First-principles data

| Formula | Space group | System | Theory | Remark | Result |
|---|---|---|---|---|---|
| InGaZnO4 (amorphous, low density, 5.24 g/cm³) | - | O atom (bonded to 1 In and 2 Ga; 3.35 Å from the defect) at interstitial H (charge -1; as H on metal; nearest metals Ga at 1.6 Å, In at 2.0 Å, Ga at 2.9 Å, Ga at 3.1 Å and Ga at 3.1 Å) | HSE06 on r2SCAN geometries | such values missed their lab check; a learned potential made the glass; usually not the lowest form at this charge | ¹⁷O quadrupole coupling C_Q (eQV_zz/h) 3.38 MHz |
| periodic bulk crystal of ZnCl2 | Pna21 | etch reaction ZnCl2(s) + CO(g) → ZnCl2(CO)(g) | ωB97M-V//r2SCAN+rVV10 | only r2SCAN+rVV10 has a lab check's verdict | net reaction energy per atom removed 1.42 eV |
| hydroxylated monoclinic ZrO2(-111) facet bearing 4.5 bridging OH groups per square nanometer | - | reaction O-H* + MoO2Br2 → O-MoO2Br* + HBr, 1.33 nm² cell, gas at 10 Pa | transition-state theory on optB88-vdW//r2SCAN+rVV10 | r2SCAN+rVV10 missed its lab check on sticking probabilities; includes a rearrangement of the surface; the adsorbed molecule has a nearly broken bond; with estimated vibrations | log10(net TOF / s⁻¹) at 150 °C, without competing reactions 4.2; log10(net TOF / s⁻¹) at 250 °C, without competing reactions 4.1; log10(net TOF / s⁻¹) at 350 °C, without competing reactions 4.1; log10(net TOF / s⁻¹) at 450 °C, without competing reactions 4.1 |
| Si(100)(2×1)-Cl, one Cl atop each dimer atom | - | etch step (*Si)2(*SiCl)SiCl + Cl(g) → (*Si)(*SiCl)SiCl2 + *Si• (Cl• breaking the Si-Si back bond), 1.18 nm² cell | HSE06-D3(BJ)//r2SCAN+rVV10 | not checked against measurements; its electronic state is in doubt; other bonds change too; without the halogen atom's spin-orbit coupling | reaction energy from the separated reactants to the product -1.37 eV |
| beta-Si3N4 | - | Si-site Ce | r2SCAN | this charge state isn't settled | Bader charge of the Ce atom in charge state +2 2.14 e |
| Os_ad on Al-terminated OsAl(111) (CsCl prototype) | - | ideal cut, lowest-energy termination | PBEsol | the same calculation in r2SCAN missed its lab check on pure metals' adatoms; this ideal face wouldn't be stable in equilibrium | diffusion barrier E_m 1.69 eV |
| H interstitial in an electrode/dielectric/electrode stack of amorphous HfO2 between TaN(001) | - | 3.2 Å inside the electrode from interface 1, 8.0×10¹³ per cm² | LAK | one site in one model; includes a wider rearrangement of the stack; only its sign was checked against measurements | ΔΦ_e, positive for increasing effective work function -0.02 eV |
| reaction step Ta(NH)F(ad) → Ta(HF)N(ad) over ε-TaN(10-11) with nitrogen termination | - | - | harmonic transition-state theory on rev-vdW-DF2 | this method missed its lab check on barriers; no saddle, and the path may rise further | log10(k_1/s⁻¹), forward step, T = 200 °C -18.6; log10(k_1/s⁻¹), forward step, T = 300 °C -12.9; log10(k_1/s⁻¹), forward step, T = 400 °C -8.9 |
| [Bi(NH3)3(H2O)3]³⁺ in aqueous solution | - | roughly octahedral, singlet | ωB97M-V/SMD//B3LYP-D4 with no outer waters | - | HOMO energy -11.229 eV; ε_LUMO (orbital may be diffuse) 0.376 eV; gas-to-solution transfer energy (continuum solvent model) -1853.4 kJ mol⁻¹; dipole moment about the center of mass 8.16 D |
| amorphous TiO2 with 4.1 OH per nm² | - | bis(ethylcyclopentadienyl)ruthenium adsorbed on a full inhibitor layer of ethanol (bound by EtOH + OH* → C2H5O* + H2O; 4.1 per nm²), 1.46 nm² cell | rev-vdW-DF2//r2SCAN+rVV10 | not checked against measurements; one patch of a glass that a learned potential made | adsorption energy for molecular (undissociated) adsorption, negative if favourable -0.66 eV |
| clean Mo(110) | - | reaction BuNH2 → C4H10N* + H* (by N-H scission; BuNH2 = butylamine), 1.12 nm² cell, gas at 10 Pa | transition-state theory on r2SCAN+rVV10 | this method missed its lab check on sticking probabilities; with estimated vibrations | log10 of the prefactor of the reaction from the adsorbed state in s⁻¹ at 250 °C 13.1; log10 of the rate constant from the adsorbed state in s⁻¹ at 250 °C 7.2 |
| alpha-quartz SiO2 | P3221 | Pd on Si's site, in its lowest form at each charge | HSEsol | the spin is unsure; not checked against measurements | transition level ε(+/0) measured from the VBM 0.90 eV; pressure coefficient of the (+1/0) transition level relative to the valence band maximum 52 meV/GPa; linear pressure coefficient of E_CBM − ε(+1/0) 52 meV/GPa |
| hexagonal Ru | No. 194 | pair of Al atoms, each substituting for Ru,, 96-site supercell, 5.05 Å apart, on lattice sites 5.06 Å apart, sharing 1 host neighbour | r2SCAN | this method missed its lab check on indium's pairs in Cu and Ag; the interaction reaches far, so further shells and periodic images may matter | E_bind (> 0 attractive, < 0 repulsive) 0.098 eV |
| Ga-Zn-O in the amorphous phase (Ga:Zn at. ratio 1:5) | - | Zn atom (neighbours O at 1.90, 1.93, 2.01 and 2.11 Å; nearest metal Zn at 2.87 Å; 5.01 Å from the defect) at an O vacancy (charge +1; the missing O was bonded to 1 Ga and 3 Zn; nearest metals Ga at 1.8 Å, Zn at 2.3 Å, Zn at 2.3 Å, Zn at 2.4 Å and Zn at 3.5 Å) | r2SCAN | not checked against measurements; a learned potential made the glass; the isotropic part lacks core polarization; this form is never the stable one in HSE06 | A_iso(⁶⁷Zn) 13.3 MHz; smallest-magnitude ⁶⁷Zn A-tensor principal component 12.3 MHz; ⁶⁷Zn hyperfine coupling A_yy (intermediate-magnitude principal value) 12.6 MHz; ⁶⁷Zn hyperfine principal value (largest in magnitude) 15.0 MHz |
| CNH2* → NH2* + C* on Si-terminated IrSi(011) (b < a < c setting) | - | - | rev-vdW-DF2 | not checked against measurements | energy of reaction with all species adsorbed separately 0.55 eV |
| atomic Al adsorbed on Al/Ni-terminated NiAl(110) precovered with 12.2 Al per nm² | - | 1.64 nm² cell | r2SCAN+rVV10//rev-vdW-DF2 | the same calculation in rev-vdW-DF2 missed its lab check on clean surfaces; the surface itself rearranges | formation energy referenced to solid Al -0.48 eV |
| Ga-Zn-O in the amorphous phase (Ga:Zn at. ratio 5:1) | - | O atom (neighbours Ga at 1.86 Å (which has 4 O), Ga at 1.98 Å (5 O), Ga at 2.04 Å (5 O), Ga at 2.28 Å (4 O); 4.73 Å from the defect) at an O vacancy (charge +1; the missing O was bonded to 2 Ga and 1 Zn; nearest metals Ga at 1.7 Å, Ga at 2.5 Å, Zn at 2.8 Å, Ga at 3.4 Å and Ga at 3.6 Å) | HSE06 on r2SCAN geometries | not checked against measurements; a learned potential made the glass; it may ionize in a larger cell; this form is never the stable one in HSE06 | ¹⁷O isotropic hyperfine coupling constant -93.0 MHz; ¹⁷O HFC tensor principal value of least magnitude -85.0 MHz; principal ¹⁷O HFCC (middle in magnitude) -85.0 MHz; ¹⁷O hyperfine principal value (largest in magnitude) -110 MHz |
| amorphous HfO2 with 6.7×10¹⁴ OH/cm² | - | reaction O-H* + MoO2Cl2 → O-MoO2Cl* + HCl at a full inhibitor layer of trimethoxy(propyl)silane (bound by Si(nPr)(OMe)3 + H* → SiC5H13O2* + CH4O; 2.5 per nm²), less one molecule per cell,, 1.19 nm² cell | r2SCAN+rVV10 | an unconfirmed saddle; one patch of a glass that a learned potential made | reacting H-Cl distance at the transition state 1.56 Å; reacting Mo-O distance at the transition state 1.84 Å; reacting O-H distance at the transition state 1.19 Å; reacting Mo-Cl distance at the transition state 3.12 Å |
| gaseous SnHI | - | name: hydridoiodotin | ωB97X-D3(BJ) | - | Sn–H separation 1.764 Å; Sn–I separation 2.673 Å; ∠H–Sn–I 93 deg |
| δ-Ni2Si(100) slab in which one Si atom 3.5 Å below the Ni-terminated surface is replaced by Pt | - | axes b < a < c | RPBE on rescaled rev-vdW-DF2 geometries | the same calculation in rev-vdW-DF2 missed its lab check on pure metals; the clean slab may be magnetic | E_f(Pt_Si) with respect to solid Pt and Si 1.95 eV |
| bare TiSi2 (001) substrate (C54 phase) | - | C atom (in C8H24N4Ta; bonded to 3 H and N; one of 7 alike) of reacted Ta(NMe2)5 (split into C8H24N4Ta (on Si and Ti) and C2H6N (on Ti)), coverage 0.64 per nm² | PBEsol ΔSCF on r2SCAN+rVV10 geometries | its lab check passed, but had no case like this; the thin slab distorts; the surface is metastable, as it has a lower form; other products may be lower | C 1s core-level binding energy relative to E_F (calibrated against one experimental peak) 285.51 eV |
| a free-standing (001) film of 6 cation layers cut from tetragonal (P42/nmc) Hf0.5Zr0.5O2 | - | indexed on a 3.6 × 3.6 × 5.2 Å cell, Hf and Zr in alternate planes, with 1 × (O replaced by 2 Cl) on each face per 26 Å² cell | LDA on r2SCAN+rVV10 geometries | not checked against measurements; the film left that phase as it relaxed, and what it became depends on the search | slab excess energy over the bulk crystal and isolated HCl and H2O at 0 K, divided by the combined area of both faces 0.493 J m-2; E − E_ref (ref.: bulk monoclinic P21/c with isolated HCl and H2O at 0 K) 215.9 meV per cation; energy of the exchange reaction between the bare film and HCl, evolving H2O, per O replaced by 2 Cl (negative if exothermic) -1.938 eV; absolute vacuum-level difference between the two surfaces 0.00 eV |
| AlN in the flat-layer P6_3/mmc-type hexagonal structure (planarity imposed), 25% of cation sites occupied by Sc | - | clamped to the wurtzite phase's (0001) plane at 0% biaxial strain, one quasi-random Al36Sc12N48 cell | LDA | not checked against measurements | energy relative to the wurtzite film 236.5 meV per formula unit |
| neutral loss of Br from rearranged gaseous RuOBr4⁺ yielding the fragment ion RuOBr3⁺ | - | - | ωB97M-V//ωB97X-D3(BJ) | not checked against measurements | energy of dissociation at 0 K 1.19 eV |
| 4H-SiC | - | Si-site S, on the quasi-cubic site of Si, net spin 1 μB at charge +1 and 0 μB at charge 0 | HSE06 | the same atoms are lower as another defect | mass-weighted atomic displacement between the relaxed +1 and 0 charge states 0.92 amu^½ Å; largest atomic displacement between the +1 and 0 charge states 0.13 Å |
| clean W(110) | - | reaction HfCp(NMe2)3 → C11H22HfN3* + H* (by C-H scission; HfCp(NMe2)3 = (cyclopentadienyl)tris(dimethylamido)hafnium) at a full inhibitor layer of bis(dimethylamino)dimethylsilane (bound by SiMe2(NMe2)2 → SiC4H12N* + C2H6N*; 1.3 per nm²), less one molecule per cell,, 1.48 nm² cell | r2SCAN+rVV10 | not checked against measurements | ΔE_rxn (separated reactants → adsorbed products) -2.77 eV |
| dissociation of GaI2 into GaI and I in the gas phase | - | - | CCSD(T)//ωB97X-D3(BJ) | not checked against measurements | BDE at 0 K 0.96 eV |
| GaN(0001), with OH on three in four of the top Ga atoms and H2O on the rest, after replacing 5.7 OH per nm² by Br | - | 1.05 nm² cell | HSE06//r2SCAN+rVV10 | a rebuilt layer, which a real surface needn't reach; the polar slab has an unscreened field; the starting surface has a lower form | shift of the vacuum level from the unmodified surface, relative to the potential deep in the slab 0.73 eV |
| cubic GaP | No. 216 | intrinsic stacking fault (ISF) on (111), with 2×10²⁰ free electrons per cm³ | r2SCAN | - | expansion normal to the fault plane 0.03 Å |
| gas-phase dissociation MoCpH(CO) → MoCpH + CO | - | - | PBE0-D3(BJ)//ωB97X-D3(BJ) | not checked against measurements; a ground state's spin is unsure | BDE at 0 K 1.94 eV |
| α-Al2O3 | - | Ni at an interstitial site, charge +2, 2 unpaired electrons, no free-carrier scattering, 1e20 defects/cm³ | PBEsol (partly with r2SCAN force constants) + T-matrix and Boltzmann transport | the same calculation in r2SCAN missed its lab check on dopants that give free carriers; the defect's scattering is probably a little low; leaves out scattering by the defect's spin or reorientation | mode-averaged phonon-defect scattering rate at 2 THz with only the interatomic force constants (IFCs) perturbed 0.93 ns⁻¹; mode-averaged phonon-defect scattering rate at 3 THz with only the interatomic force constants (IFCs) perturbed 4.7 ns⁻¹; mode-averaged phonon-defect scattering rate at 4 THz with only the interatomic force constants (IFCs) perturbed 15 ns⁻¹; mode-averaged phonon-defect scattering rate at 6 THz with only the interatomic force constants (IFCs) perturbed 110 ns⁻¹; mode-averaged phonon-defect scattering rate at 8 THz with only the interatomic force constants (IFCs) perturbed 170 ns⁻¹; mode-averaged phonon-defect scattering rate at 12 THz with only the interatomic force constants (IFCs) perturbed 190 ns⁻¹ |
| wz-AlN with a cation-site B concentration of 4.17% | - | (0001) film at -1% biaxial strain, one quasi-random Al46B2N48 cell | LDA | the same calculation in r2SCAN+rVV10 missed its lab check | electromechanical coupling factor kt² 5.6 % |